First-principles data

With r2SCAN-D4//ωB97X-D3(BJ), we obtain for the gas-phase dissociative electron attachment e⁻ + AlCl2(OEt) → AlCl2⁻ + OEt (remark: not checked against measurements; a structure keeps a stray imaginary mode) a 0 K thermochemical limit for the reaction of 2.43 eV.

With B2GP-PLYP-D3(BJ)//ωB97X-D3(BJ), we obtain for the gas-phase ion-pair formation e⁻ + Ir(allyl)(CO)2 → Ir(CO)2⁻ + allyl⁺ + e⁻ (remark: not checked against measurements) a 0 K thermochemical limit for the reaction of 9.27 eV.